Simulation summary

BaSnO3 in Cmmm, No. 65, keeping the PbSnO3 lattice by RPBE => calculated band gap 0.7 eV; vs observed: unstrained BaSnO3 (perovskite, Pm-3m): band gap 3.1 eV
Co2GeSi in P4/mmm, on the lattice of Ru2GeSi by GGA-PBE => calculated band gap 0.0 eV
LiNbO3 in C2/m, No. 12 by GGA-PBEsol => calculated band gap 3.6 eV; vs observed: LiNbO3 (trigonal, R3c): band gap 4.0 eV
cubic CsPbCl3, under 2 GPa pressure by HSE06@PBE => calculated band gap 2.4 eV
cristobalite-like BAsO4, +2% uniaxial deformation along [110] by PBE0@PBE => calculated band gap 7.1 eV
YTiO3 in P63/mmc, No. 194 by GGA-PBE => calculated band gap 0.0 eV; vs observed: YTiO3 (orthorhombic perovskite, Pnma): band gap 1.0 eV (Mott gap)
SnGeO4 in Cmmm by HSE06@PBE => calculated band gap 2.8 eV
ordered Mg0.6Cd0.2Hg0.2S0.2Se0.8 in Pm, No. 6, ε_biax = +1.2% in the (001) plane by HSE06@PBE => calculated band gap 1.5 eV